First-principles data

Calculations on intermetallic Zr<sub>2</sub>Zn<sub>16</sub>In (space group #160) with r2SCAN yield a volume of 15.2 Å³/atom.
With r2SCAN+rVV10 shifted to the HSE06 gap, we obtain for K2PbZn2Se4 (space group C2/m) a computed onset above band gap of 0.70 eV, an onset of direct absorption at 10 per μm of 3.35 eV, a direct absorption at 589 nm of 0.00 per μm and an efficiency of an ideal solar cell 0.5 μm thick by direct absorption of 7.3 %.